Relaxed structures from a DFT study of Sc substituting for Al at the coincidence interface of Al3Sc(111) with N-terminated wurtzite AlN(000-1)

They can include metastable forms and reference structures, such as a clean host or a free molecule. Learned potentials proposed many of the starting structures, and made any amorphous part.

A periodic cell (Al132N52Sc28), relaxed in r2SCAN with the first 42 atoms held:
212
Lattice="11.5584 0 0 -5.7792 10.0099 0 0.4357 -1.8215 26.6868" pbc="T T T"
Al 9.463 2.091 21.524
N 1.896 -0.734 21.646
N 5.02 0.044 21.645
N 8.093 0.797 21.587
N -0.288 1.554 21.588
N 5.932 3.157 21.632
N -2.54 3.924 21.591
N 0.586 4.606 21.641
N 3.678 5.422 21.628
N -1.651 6.96 21.646
N 4.521 8.515 21.634
N 2.839 2.342 21.706
N 6.767 6.238 21.708
N 1.432 7.695 21.701
Al 0.093 -0.245 22.242
Al 3.24 0.523 22.241
Al 6.345 1.363 22.238
Al 4.173 3.673 22.249
Al -1.172 5.153 22.244
Al 1.919 5.875 22.246
Al 4.947 6.727 22.242
Al -3.413 7.491 22.241
Al -0.34 8.261 22.237
Al 8.54 -0.987 22.253
Al 1.031 2.829 22.266
Al 7.252 4.425 22.26
Al 2.216 -0.417 24.783
Al 5.123 -0.433 24.786
Al 5.075 4.538 24.823
Al 2.209 4.629 24.821
Al -2.12 7.066 24.789
Al 3.72 7.064 24.816
Al 8.05 -0.421 24.884
Al 10.939 -0.405 24.853
Al 6.552 2.018 24.858
Al 0.74 2.106 24.886
Sc 3.612 2.074 24.883
Al 7.989 4.525 24.888
Al -0.712 4.599 24.859
Sc 6.587 7.032 24.88
Sc 0.801 7.121 24.885
Sc 9.444 2.069 24.973
Al 3.242 2.216 0.53
Al 4.68 4.713 0.516
Al 1.78 4.751 0.534
Al 0.335 7.238 0.517
Al 6.113 7.209 0.536
Al -3.981 9.741 0.531
Al -1.109 9.732 0.531
Al 1.819 9.73 0.533
Al 4.697 9.739 0.517
Sc 0.373 2.248 0.573
Sc 6.136 2.19 0.571
Al 9.038 2.214 0.569
Al -1.102 4.749 0.57
Al 7.553 4.713 0.571
Sc -2.575 7.24 0.574
Sc 3.239 7.232 0.573
Al 6.137 0.549 2.909
Sc 9.031 0.548 2.907
Al 0.358 0.561 2.916
Sc 3.242 0.559 2.904
Al 7.579 3.05 2.929
Al -1.086 3.063 2.93
Al 1.8 3.065 2.906
Al 4.689 3.051 2.909
Al -2.544 5.563 2.93
Sc 0.358 5.573 2.902
Al 3.24 5.568 2.912
Sc 6.12 5.557 2.908
Al -3.99 8.065 2.91
Al -1.098 8.068 2.911
Al 1.803 8.066 2.914
Al 4.686 8.06 2.917
Al 1.797 1.399 5.273
Al 4.699 1.389 5.271
Al 7.594 1.376 5.28
Al 10.47 1.385 5.291
Al 0.364 3.902 5.272
Sc 3.252 3.897 5.251
Al 6.133 3.892 5.279
Sc 9.019 3.887 5.308
Al -1.081 6.393 5.272
Al 1.812 6.4 5.281
Al 4.692 6.399 5.291
Al 7.564 6.392 5.277
Al -2.534 8.898 5.263
Sc 0.362 8.898 5.265
Al 3.251 8.897 5.292
Sc 6.136 8.897 5.27
Al 4.641 -0.281 7.644
Al 3.284 2.187 7.632
Sc 6.189 2.187 7.625
Al -1.081 4.733 7.637
Al 1.866 4.706 7.631
Sc -2.576 7.224 7.603
Al 0.342 7.226 7.631
Al 7.553 -0.307 7.675
Al 1.831 -0.217 7.652
Al 10.479 -0.242 7.654
Al 9.034 2.23 7.703
Sc 0.361 2.285 7.654
Al 4.73 4.707 7.652
Al 7.586 4.722 7.689
Sc 3.253 7.228 7.687
Al 6.137 7.276 7.679
Al 0.475 0.683 9.932
Al 4.75 2.886 9.877
Al -2.492 5.552 9.944
Al -1.237 8.05 9.902
Al 5.937 0.362 10.027
Al 2.083 2.981 9.984
Sc 0.474 5.472 9.966
Al 3.36 5.523 10.042
Al 1.746 8.019 10.043
Al 4.706 8.154 10.03
Al -4.008 8.33 10.012
Sc 8.928 0.541 10.076
Al 7.594 3.051 10.106
Sc 6.221 5.657 10.105
Al -1.078 3.059 10.156
Sc 3.231 0.585 11.963
Sc 0.107 -0.615 12.305
Al 0.838 2.733 12.328
Sc 3.889 3.82 12.289
Al -3.164 7.324 12.331
Sc -0.014 8.382 12.311
Al 6.369 1.584 12.351
Al 9.269 2.24 12.438
Sc -1.217 5.11 12.411
Al 1.905 6.161 12.423
Al 4.768 6.616 12.425
Al 2.988 8.855 12.432
Al 7.345 4.363 12.468
N 3.231 0.545 14.157
N 6.36 1.333 14.303
N 0.967 2.848 14.288
N -3.452 7.474 14.286
N 0.119 -0.24 14.371
N 9.438 2.061 14.371
N 4.09 3.635 14.362
N 7.211 4.414 14.396
N 1.893 5.933 14.389
N 4.998 6.699 14.371
N -0.307 8.272 14.373
N 2.783 9.021 14.385
N -1.208 5.162 14.471
Al 1.925 -0.732 14.818
Al 4.995 0.064 14.816
Al 2.766 2.316 14.799
Al 8.116 0.793 14.885
Al -0.348 1.55 14.867
Al 5.872 3.129 14.856
Al -2.562 3.867 14.889
Al 0.582 4.644 14.893
Al 3.663 5.428 14.902
Al 6.775 6.212 14.861
Al -1.657 6.99 14.856
Al 1.459 7.73 14.895
Al 4.555 8.49 14.892
N 1.919 -0.733 16.733
N 4.995 0.056 16.732
N 2.777 2.322 16.717
N 8.115 0.807 16.813
N -0.336 1.575 16.797
N 5.889 3.118 16.762
N -2.558 3.866 16.82
N 0.585 4.636 16.787
N 3.675 5.424 16.798
N 6.788 6.215 16.765
N -1.668 6.984 16.766
N 1.446 7.728 16.788
N 4.558 8.496 16.787
Al 8.557 -1.012 17.305
Al 0.132 -0.242 17.269
Al 3.228 0.551 17.298
Al 6.318 1.33 17.289
Al 9.451 2.084 17.345
Al 1.029 2.849 17.297
Al 4.106 3.615 17.283
Al 7.211 4.416 17.287
Al -1.203 5.18 17.26
Al 1.897 5.935 17.318
Al 5.013 6.705 17.315
Al -3.435 7.484 17.304
Al -0.332 8.264 17.285
N 8.544 -1.023 19.203
N 0.135 -0.253 19.176
N 3.229 0.55 19.204
N 6.312 1.329 19.186
N 1.055 2.848 19.195
N 4.121 3.621 19.194
N 7.211 4.438 19.192
N -1.19 5.191 19.175
N 1.894 5.931 19.216
N 5.006 6.711 19.215
N -3.436 7.479 19.211
N -0.325 8.261 19.2
N 9.459 2.087 19.339
Al 1.906 -0.743 19.746
Al 5 0.037 19.745
Al 8.041 0.737 19.684
Al -0.218 1.535 19.684
Al 5.9 3.137 19.739
Al -2.567 3.995 19.678
Al 0.576 4.638 19.743
Al 3.675 5.419 19.735
Al -1.65 6.976 19.738
Al 4.55 8.5 19.74
Al 2.823 2.344 19.777
Al 6.771 6.225 19.775
Al 1.435 7.707 19.768

A periodic cell (Al132N52Sc28), relaxed in r2SCAN with the first 42 atoms held:
212
Lattice="11.5584 0 0 -5.7792 10.0099 0 0.4357 -1.8215 26.6868" pbc="T T T"
Al 9.463 2.091 21.524
N 1.896 -0.734 21.646
N 5.02 0.044 21.645
N 8.093 0.797 21.587
N -0.288 1.554 21.588
N 5.932 3.157 21.632
N -2.54 3.924 21.591
N 0.586 4.606 21.641
N 3.678 5.422 21.628
N -1.651 6.96 21.646
N 4.521 8.515 21.634
N 2.839 2.342 21.706
N 6.767 6.238 21.708
N 1.432 7.695 21.701
Al 0.093 -0.245 22.242
Al 3.24 0.523 22.241
Al 6.345 1.363 22.238
Al 4.173 3.673 22.249
Al -1.172 5.153 22.244
Al 1.919 5.875 22.246
Al 4.947 6.727 22.242
Al -3.413 7.491 22.241
Al -0.34 8.261 22.237
Al 8.54 -0.987 22.253
Al 1.031 2.829 22.266
Al 7.252 4.425 22.26
Al 2.216 -0.417 24.783
Al 5.123 -0.433 24.786
Al 5.075 4.538 24.823
Al 2.209 4.629 24.821
Al -2.12 7.066 24.789
Al 3.72 7.064 24.816
Al 8.05 -0.421 24.884
Al 10.939 -0.405 24.853
Al 6.552 2.018 24.858
Al 0.74 2.106 24.886
Sc 3.612 2.074 24.883
Al 7.989 4.525 24.888
Al -0.712 4.599 24.859
Sc 6.587 7.032 24.88
Sc 0.801 7.121 24.885
Sc 9.444 2.069 24.973
Al 3.233 2.209 0.531
Al 1.77 4.743 0.536
Al 4.672 4.706 0.518
Al 0.326 7.23 0.516
Al 6.103 7.202 0.534
Al -3.991 9.735 0.531
Al -1.119 9.726 0.529
Al 1.811 9.723 0.532
Al 4.687 9.731 0.515
Sc 0.364 2.242 0.572
Sc 6.125 2.184 0.571
Al 9.028 2.208 0.568
Al -1.111 4.742 0.572
Al 7.542 4.706 0.569
Sc -2.586 7.233 0.574
Sc 3.229 7.222 0.573
Al 0.342 0.547 2.911
Sc 3.227 0.544 2.904
Al 6.119 0.539 2.907
Sc 9.012 0.533 2.902
Al 4.673 3.038 2.914
Al 7.561 3.039 2.929
Al -1.104 3.05 2.93
Al 1.786 3.052 2.909
Sc 6.103 5.545 2.907
Al -2.562 5.551 2.93
Sc 0.338 5.561 2.908
Al 3.223 5.551 2.917
Al 4.67 8.046 2.914
Al -4.007 8.05 2.909
Al -1.116 8.054 2.91
Al 1.788 8.05 2.912
Al 1.779 1.375 5.262
Al 4.678 1.371 5.274
Al 7.563 1.362 5.271
Al 10.442 1.367 5.275
Al 0.339 3.892 5.277
Sc 3.224 3.875 5.267
Al 6.11 3.878 5.29
Sc 9.001 3.885 5.308
Al -1.11 6.381 5.279
Al 1.78 6.375 5.292
Al 4.665 6.375 5.292
Al 7.539 6.373 5.283
Al -2.56 8.876 5.271
Sc 0.335 8.872 5.251
Al 3.223 8.869 5.28
Sc 6.111 8.876 5.266
Al 1.803 -0.251 7.647
Al 4.617 -0.313 7.632
Al 7.51 -0.345 7.63
Al 10.453 -0.283 7.634
Sc 0.352 2.245 7.604
Al 3.262 2.15 7.648
Al 9.006 2.195 7.639
Sc -2.614 7.183 7.628
Sc 6.165 2.169 7.653
Al -1.114 4.705 7.688
Al 1.822 4.682 7.678
Al 4.696 4.681 7.652
Al 7.56 4.696 7.705
Al 0.299 7.188 7.651
Sc 3.222 7.203 7.686
Al 6.103 7.247 7.676
Al 0.391 0.672 9.909
Al 4.72 2.866 9.928
Al -1.138 3.008 9.946
Al -1.292 8.078 9.883
Al 5.904 0.33 9.98
Sc 8.864 0.477 9.967
Al 2.024 2.926 10.013
Al 3.296 5.484 10.026
Al 1.692 7.961 10.039
Al 4.66 8.115 10.047
Al -4.075 8.314 10.026
Sc 0.38 5.419 10.104
Al -2.564 5.53 10.111
Sc 6.151 5.628 10.075
Al 7.554 3.023 10.156
Sc 3.268 0.539 11.961
Sc 0.079 -0.553 12.325
Al 6.347 1.509 12.328
Al 0.745 2.694 12.346
Sc 3.78 3.841 12.293
Al -3.205 7.332 12.332
Sc -0.038 8.361 12.287
Sc 9.414 2.112 12.415
Al 7.471 4.481 12.431
Al 1.933 6.199 12.425
Al 4.754 6.621 12.421
Al 2.968 8.91 12.434
Al -1.288 5.073 12.468
N 3.237 0.553 14.157
N 6.37 1.356 14.292
N 1.009 2.87 14.309
N 4.105 3.643 14.349
N -3.425 7.466 14.275
N 8.567 -0.977 14.411
N 0.133 -0.244 14.397
N 7.228 4.43 14.36
N -1.187 5.184 14.397
N 1.898 5.951 14.371
N 5.009 6.714 14.364
N -0.304 8.274 14.359
N 9.454 2.082 14.476
Al 1.941 -0.734 14.817
Al 5.003 0.07 14.801
Al 2.785 2.324 14.813
Al 5.889 3.151 14.842
Al 8.115 0.804 14.918
Al -0.308 1.564 14.882
Al -2.546 3.903 14.888
Al 0.587 4.66 14.867
Al 3.672 5.44 14.89
Al 6.783 6.219 14.853
Al -1.634 6.987 14.854
Al 1.461 7.744 14.895
Al 4.559 8.497 14.903
N 1.934 -0.735 16.733
N 5.005 0.062 16.724
N 2.796 2.328 16.726
N 8.113 0.812 16.833
N -0.311 1.58 16.813
N 5.903 3.131 16.752
N -2.545 3.898 16.819
N 0.584 4.649 16.773
N 3.679 5.431 16.789
N 6.794 6.221 16.758
N -1.656 6.982 16.761
N 1.449 7.732 16.788
N 4.564 8.501 16.797
Al 8.562 -1.009 17.309
Al 0.145 -0.24 17.271
Al 3.24 0.554 17.298
Al 6.319 1.341 17.293
Al 9.463 2.098 17.316
Al 1.042 2.861 17.294
Al 4.119 3.624 17.281
Al 7.222 4.428 17.29
Al -1.19 5.19 17.285
Al 1.9 5.941 17.314
Al 5.018 6.709 17.314
Al -3.425 7.484 17.303
Al -0.325 8.27 17.284
N 8.547 -1.021 19.205
N 0.141 -0.252 19.178
N 3.234 0.552 19.203
N 6.312 1.335 19.188
N 1.062 2.856 19.194
N 4.128 3.627 19.192
N 7.216 4.442 19.193
N -1.183 5.196 19.187
N 1.899 5.934 19.213
N 5.011 6.712 19.214
N -3.43 7.479 19.209
N -0.322 8.265 19.199
N 9.464 2.093 19.332
Al 1.91 -0.741 19.746
Al 5.003 0.041 19.747
Al 8.046 0.744 19.677
Al -0.215 1.541 19.677
Al 5.904 3.142 19.741
Al -2.563 3.994 19.679
Al 0.584 4.641 19.747
Al 3.679 5.423 19.735
Al -1.646 6.98 19.742
Al 4.554 8.503 19.739
Al 2.828 2.348 19.775
Al 6.775 6.227 19.776
Al 1.438 7.71 19.768

A periodic cell (Al132N52Sc28), relaxed in r2SCAN with the first 42 atoms held:
212
Lattice="11.5584 0 0 -5.7792 10.0099 0 0.4357 -1.8215 26.6868" pbc="T T T"
Al 9.463 2.091 21.524
N 1.896 -0.734 21.646
N 5.02 0.044 21.645
N 8.093 0.797 21.587
N -0.288 1.554 21.588
N 5.932 3.157 21.632
N -2.54 3.924 21.591
N 0.586 4.606 21.641
N 3.678 5.422 21.628
N -1.651 6.96 21.646
N 4.521 8.515 21.634
N 2.839 2.342 21.706
N 6.767 6.238 21.708
N 1.432 7.695 21.701
Al 0.093 -0.245 22.242
Al 3.24 0.523 22.241
Al 6.345 1.363 22.238
Al 4.173 3.673 22.249
Al -1.172 5.153 22.244
Al 1.919 5.875 22.246
Al 4.947 6.727 22.242
Al -3.413 7.491 22.241
Al -0.34 8.261 22.237
Al 8.54 -0.987 22.253
Al 1.031 2.829 22.266
Al 7.252 4.425 22.26
Al 2.216 -0.417 24.783
Al 5.123 -0.433 24.786
Al 5.075 4.538 24.823
Al 2.209 4.629 24.821
Al -2.12 7.066 24.789
Al 3.72 7.064 24.816
Al 8.05 -0.421 24.884
Al 10.939 -0.405 24.853
Al 6.552 2.018 24.858
Al 0.74 2.106 24.886
Sc 3.612 2.074 24.883
Al 7.989 4.525 24.888
Al -0.712 4.599 24.859
Sc 6.587 7.032 24.88
Sc 0.801 7.121 24.885
Sc 9.444 2.069 24.973
Al 3.222 2.212 0.531
Al 1.76 4.746 0.534
Al 4.662 4.71 0.517
Al 0.315 7.235 0.517
Al 6.094 7.206 0.534
Al -4.002 9.737 0.531
Al -1.129 9.729 0.53
Al 1.799 9.728 0.535
Al 4.678 9.735 0.515
Sc 0.353 2.246 0.573
Sc 6.115 2.188 0.57
Al 9.018 2.212 0.571
Al -1.121 4.746 0.573
Al 7.533 4.709 0.57
Sc -2.595 7.236 0.575
Sc 3.218 7.228 0.571
Al 6.1 0.545 2.91
Sc 8.996 0.542 2.909
Al 0.322 0.554 2.912
Sc 3.206 0.551 2.905
Al 4.654 3.045 2.912
Al 7.542 3.046 2.934
Al -1.125 3.057 2.934
Al 1.765 3.059 2.905
Al -2.581 5.557 2.937
Sc 0.318 5.567 2.905
Al 3.204 5.558 2.912
Sc 6.086 5.552 2.909
Al -4.025 8.057 2.909
Al -1.135 8.063 2.913
Al 1.766 8.059 2.913
Al 4.652 8.054 2.911
Al 1.746 1.383 5.27
Al 4.648 1.385 5.273
Al 7.539 1.374 5.281
Al 10.411 1.37 5.295
Al 0.308 3.898 5.278
Sc 3.193 3.889 5.256
Al 6.084 3.885 5.283
Sc 8.973 3.885 5.321
Al -1.137 6.39 5.285
Al 1.74 6.383 5.274
Al 4.642 6.385 5.283
Al 7.509 6.382 5.294
Al -2.587 8.883 5.273
Sc 0.313 8.89 5.261
Al 3.199 8.891 5.283
Sc 6.085 8.883 5.262
Al 4.578 -0.289 7.626
Al 1.766 -0.241 7.643
Al 3.209 2.17 7.628
Sc 6.125 2.189 7.646
Sc 0.295 2.269 7.623
Al 4.66 4.7 7.631
Sc -2.64 7.194 7.642
Al 0.253 7.212 7.642
Sc 3.144 7.192 7.622
Al 7.49 -0.31 7.673
Al 10.409 -0.286 7.669
Al 8.974 2.214 7.696
Al -1.139 4.728 7.692
Al 1.766 4.683 7.66
Al 7.518 4.714 7.697
Al 6.053 7.266 7.708
Al 0.33 0.629 9.855
Al 4.642 2.872 9.893
Al -1.355 8.13 9.908
Al 5.823 0.404 10.024
Al 1.952 2.939 10.01
Al 3.243 5.443 9.957
Al 1.603 8.036 9.975
Al -4.139 8.29 10.013
Sc 8.796 0.605 10.127
Al -1.148 3.06 10.098
Sc 0.351 5.478 10.085
Al -2.567 5.552 10.128
Sc 6.152 5.556 10.108
Al 7.485 3.046 10.155
Sc 4.489 8.079 10.215
Sc 3.246 0.561 11.977
Sc 0.096 -0.455 12.341
Sc 3.789 3.872 12.277
Al -3.226 7.363 12.321
Sc -0.048 8.352 12.291
Al 6.599 1.371 12.352
Al 0.758 2.691 12.356
Al 7.449 4.458 12.446
Al -1.263 4.971 12.439
Al 1.968 6.244 12.405
Al 9.381 2.252 12.465
Al 4.888 6.603 12.503
Al 2.895 8.94 12.466
N 3.258 0.553 14.163
N 6.401 1.345 14.297
N 1.002 2.864 14.303
N 4.121 3.636 14.336
N -3.412 7.455 14.265
N 8.609 -0.974 14.418
N 0.141 -0.235 14.412
N 9.472 2.085 14.396
N 7.254 4.411 14.367
N -1.182 5.168 14.364
N 1.92 5.944 14.362
N 5.033 6.704 14.415
N -0.297 8.268 14.36
Al 1.957 -0.736 14.809
Al 5.023 0.068 14.802
Al 2.794 2.324 14.802
Al 5.903 3.134 14.836
Al -1.622 6.973 14.844
Al 8.155 0.811 14.904
Al -0.314 1.568 14.883
Al -2.525 3.886 14.886
Al 0.597 4.663 14.854
Al 3.685 5.427 14.898
Al 6.812 6.202 14.871
Al 1.481 7.743 14.876
Al 4.585 8.494 14.923
N 1.946 -0.74 16.728
N 5.019 0.059 16.722
N 2.8 2.327 16.718
N 5.912 3.126 16.748
N 8.137 0.817 16.823
N -0.313 1.582 16.809
N -2.528 3.883 16.814
N 0.591 4.65 16.762
N 3.688 5.423 16.794
N 6.814 6.212 16.768
N -1.645 6.972 16.752
N 1.464 7.733 16.775
N 4.58 8.497 16.809
Al 8.573 -1.008 17.305
Al 0.157 -0.239 17.27
Al 3.25 0.552 17.292
Al 6.335 1.337 17.287
Al 9.473 2.095 17.347
Al 1.048 2.863 17.289
Al 4.127 3.618 17.282
Al 7.234 4.416 17.29
Al -1.18 5.184 17.285
Al 1.909 5.941 17.309
Al 5.031 6.702 17.315
Al -3.411 7.481 17.305
Al -0.313 8.265 17.275
N 8.552 -1.022 19.202
N 0.149 -0.25 19.177
N 3.24 0.551 19.199
N 6.32 1.332 19.183
N 1.067 2.856 19.19
N 4.133 3.623 19.192
N 7.224 4.437 19.192
N -1.178 5.194 19.185
N 1.903 5.933 19.21
N 5.018 6.709 19.214
N -3.423 7.478 19.209
N -0.316 8.262 19.193
N 9.469 2.092 19.339
Al 1.917 -0.742 19.747
Al 5.008 0.038 19.744
Al 8.049 0.739 19.682
Al -0.207 1.54 19.682
Al 5.909 3.138 19.741
Al -2.558 3.996 19.684
Al 0.589 4.641 19.748
Al 3.684 5.42 19.735
Al -1.64 6.98 19.743
Al 4.56 8.502 19.738
Al 2.832 2.346 19.775
Al 6.781 6.225 19.776
Al 1.443 7.708 19.768

A slab (Al132N52Sc28, net moment 1.4 μB), relaxed in r2SCAN with the first 42 atoms held:
212
Lattice="11.5584 0 0 -5.7792 10.0099 0 0 0 37.7" pbc="T T F"
N 8.093 0.797 13.529
N -0.288 1.554 13.53
Al 9.463 2.091 13.466
N 9.018 3.924 13.533
N 5.02 0.044 13.587
N 2.839 2.342 13.647
N 5.932 3.157 13.574
N 0.586 4.606 13.583
N 3.678 5.422 13.57
N 6.767 6.238 13.65
N -1.651 6.96 13.588
N 1.432 7.695 13.643
N 4.521 8.515 13.576
N -3.883 9.276 13.588
Al 3.24 0.523 14.183
Al 6.345 1.363 14.18
Al 1.031 2.829 14.208
Al 4.173 3.673 14.19
Al 7.252 4.425 14.202
Al -1.172 5.153 14.186
Al 1.919 5.875 14.188
Al 4.947 6.727 14.184
Al -3.413 7.491 14.183
Al -0.34 8.261 14.179
Al 2.761 9.023 14.195
Al 5.872 9.765 14.184
Al -2.12 7.066 16.731
Al -3.563 9.593 16.725
Al -0.656 9.577 16.728
Al 6.552 2.018 16.8
Al 0.74 2.106 16.828
Sc 3.612 2.074 16.824
Al 5.075 4.538 16.765
Al 7.989 4.525 16.83
Al -0.712 4.599 16.801
Al 2.209 4.629 16.763
Sc 6.587 7.032 16.822
Sc 0.801 7.121 16.827
Al 3.72 7.064 16.758
Al 2.271 9.589 16.826
Al 5.16 9.605 16.795
Sc 9.444 2.069 16.915
Sc 1.471 1.056 5.143
N 3.114 0.595 6.267
N 1.043 2.724 6.275
N -5.547 9.894 6.278
N 4.145 3.662 6.53
N -1.19 5.128 6.532
N 1.911 5.92 6.506
N 5.034 6.759 6.508
N -3.408 7.462 6.524
N -0.339 8.26 6.511
N 6.319 1.324 6.599
N 7.242 4.409 6.575
N 2.807 9.049 6.563
Al 4.963 0.101 6.801
N 9.434 2.083 6.845
Al 0.542 4.58 6.787
Al 3.762 5.434 6.841
Al 6.797 6.262 6.846
Al -1.682 6.892 6.835
Al 1.505 7.783 6.843
Al 4.58 8.549 6.784
Al 8.069 0.786 6.878
Al 2.88 2.435 6.937
Al 5.869 3.095 6.861
Al 9.054 3.908 6.903
Al -3.835 9.169 6.944
Al -0.369 1.581 6.987
N 0.631 4.605 8.746
N 4.947 0.009 8.76
N 2.807 2.33 8.82
N 5.919 3.162 8.828
N 3.666 5.47 8.807
N 6.793 6.194 8.81
N -1.62 6.98 8.805
N 1.424 7.701 8.775
N 4.622 8.543 8.766
N -3.872 9.288 8.828
N -0.27 1.57 8.892
Al 9.43 2.093 8.908
N 8.993 3.929 8.909
N 8.097 0.784 8.964
Al 6.302 1.328 9.157
Al 4.138 3.665 9.214
Al -1.161 5.18 9.176
Al 5.023 6.739 9.214
Al -3.41 7.462 9.214
Al 2.805 8.988 9.16
Al 3.226 0.545 9.308
Al 1.061 2.857 9.308
Al 7.219 4.43 9.304
Al 1.898 5.928 9.268
Al -0.329 8.254 9.272
Al -5.636 9.772 9.309
N 6.292 1.335 11.144
N -1.157 5.189 11.147
N 2.78 8.962 11.148
N 3.233 0.551 11.221
N 1.063 2.862 11.208
N 4.127 3.643 11.175
N 7.22 4.442 11.217
N 1.896 5.933 11.193
N 5.014 6.722 11.177
N -3.421 7.475 11.184
N -0.312 8.263 11.202
N 5.914 9.757 11.206
N 9.474 2.095 11.429
Al 8.078 0.77 11.45
Al 9.02 3.954 11.543
Al -0.259 1.557 11.584
Al 5.905 3.13 11.637
Al 3.687 5.434 11.634
Al -1.64 6.963 11.637
Al 5.02 0.047 11.662
Al 2.834 2.357 11.683
Al 0.582 4.646 11.67
Al 6.779 6.229 11.666
Al 1.453 7.718 11.665
Al 4.544 8.499 11.652
Al -3.869 9.259 11.664
Sc 0.805 0.428 19.22
Al 3.676 0.388 19.168
Sc 6.568 0.367 19.221
Al 9.471 0.384 19.203
Al -0.662 2.932 19.204
Al 2.208 2.934 19.169
Al 5.119 2.895 19.151
Al 7.977 2.896 19.204
Sc -2.147 5.419 19.224
Al 0.767 5.409 19.151
Sc 3.67 5.41 19.224
Al 6.544 5.381 19.172
Al -3.547 7.925 19.172
Al -0.684 7.912 19.167
Al 2.256 7.909 19.172
Al 5.121 7.923 19.153
Sc 0.783 3.752 21.544
Al -0.654 1.237 21.568
Al 2.226 1.242 21.555
Al 5.114 1.232 21.551
Al 8.005 1.232 21.566
Al -2.114 3.749 21.569
Al 3.667 3.746 21.556
Sc 6.548 3.732 21.557
Al -3.56 6.242 21.562
Al -0.67 6.245 21.553
Al 2.234 6.242 21.559
Al 5.117 6.24 21.562
Al -4.993 8.747 21.559
Sc -2.107 8.746 21.553
Al 0.785 8.741 21.555
Sc 3.677 8.74 21.556
Al 0.782 2.07 23.916
Sc 3.674 2.072 23.914
Al 6.564 2.079 23.938
Sc 9.45 2.072 23.936
Al -0.668 4.575 23.916
Al 2.233 4.58 23.914
Al 5.113 4.581 23.92
Al 8.002 4.573 23.928
Al -2.113 7.074 23.914
Sc 0.783 7.084 23.918
Al 3.679 7.071 23.915
Sc 6.564 7.075 23.943
Al -3.558 9.578 23.913
Al -0.662 9.583 23.924
Al 2.228 9.584 23.932
Al 5.12 9.578 23.925
Sc 0.783 0.402 26.265
Al 3.662 0.38 26.267
Sc 6.564 0.421 26.275
Al 9.461 0.417 26.326
Al -0.682 2.9 26.293
Al 2.254 2.888 26.278
Al 5.126 2.934 26.284
Al 8.001 2.919 26.33
Sc -2.104 5.403 26.271
Al 0.787 5.431 26.258
Sc 3.674 5.417 26.291
Al 6.567 5.393 26.322
Al -3.53 7.912 26.313
Al -0.682 7.919 26.275
Al 2.256 7.927 26.28
Al 5.125 7.914 26.324
Al 4.956 1.32 28.5
Sc 0.802 3.761 28.526
Al 0.791 8.639 28.494
Al -0.651 6.235 28.636
Al -4.964 8.716 28.631
Al 2.169 1.223 28.697
Al -0.675 1.278 28.739
Al 8.142 1.346 28.707
Al 3.66 3.802 28.696
Al -3.551 6.226 28.681
Al 5.104 6.231 28.703
Al 2.246 6.25 28.68
Sc 3.675 8.765 28.712
Sc 6.534 3.718 28.778
Al -2.076 3.761 28.773
Sc -2.064 8.757 28.771
Al 6.365 0.342 30.496
Sc 3.767 2.028 30.952
Al 0.828 2.192 31.018
Al -0.459 4.631 30.966
Al -2.088 6.71 30.956
Al 3.683 6.999 31.044
Sc 6.564 7.048 31.015
Sc 0.759 7.265 30.962
Al 5.619 9.723 30.955
Al 2.236 4.607 31.1
Al 4.935 4.643 31.112
